Computed values

compound  system  method  remark  highest harmonic vibrational frequency of the defect atoms (host fixed) [cm^-1]  net Bader charge of that oxygen atom [e]
O_i in amorphous InGaZnO4 with a low mass density of 5.24 g/cm³  charge -2, as an oxide ion, with O bonded to In at 2.13 Å, In at 2.14 Å, In at 2.18 Å  r²SCAN  a learned potential made the glass  516  -1.29